{"compound": "NiCp2 adsorbed on bare Ge(100), with buckled dimers (p(2×2))", "system": "coverage 0.78 per nm², intact", "method": "r²SCAN+rVV10", "remark": "partly dissociated, with a bond stretched by over 18%", "shortest bond from adsorbate Ni to surface Ge [Å]": 2.31, "shortest bond from adsorbate C to surface Ge [Å]": 2.07, "largest change in Ni-C bond length on adsorption [Å]": 1.266, "largest change in C-C bond length on adsorption [Å]": 0.078, "largest change in C-H bond length on adsorption [Å]": 0.014}